Calculated properties

Crystal	System	Theory	Remark	Result
Ru(0001) with one fcc-bound H atom per top-layer Ru atom	Hf atom (in a molecule with no bond to the surface; bonded to 4 I) of intact adsorbed HfI4, areal coverage of 0.99 per square nanometer	r²SCAN ΔSCF on r²SCAN+rVV10 geometries	not checked against measurements; less sure for a transition metal in a compound	hafnium 4f7/2 chemical shift (initial-state part, relative to hafnium bonded to 4 I in HfI4 vapour, after adding the work function of the surface without adsorbates) 0.09 eV
hexagonal La2O3(0001) hydroxylated to 10.0 OH groups/nm²	Hf atom (in C6H17HfN2O; bonded to 2 N and O, and to 3 O of the surface) of the adsorbed product of the step O-Hf(NEtMe)3* + H2O → O-Hf(NEtMe)2(OH)* + HNEtMe (earlier: Hf(NEtMe)4 binds at O-H and loses NEtMe as HNEtMe), areal coverage of 0.83 per square nanometer	r²SCAN ΔSCF on r²SCAN+rVV10 geometries	not checked against measurements; one of several forms of this termination; the surface is metastable, as it has a lower form; the product may have lower forms; less sure for a transition metal in a compound	initial-state contribution to the Hf 4f7/2 core-level shift relative to Hf bonded to 4 N in gaseous Hf(NEtMe)4 -0.42 eV